Computed values

With OFR2, we obtain for Na2ZnGe2S6 (Cc) a lattice parameter a of 7.214 Å, a lattice parameter b of 12.284 Å, a lattice constant c of 11.401 Å and a lattice parameter β of 100.19 degrees.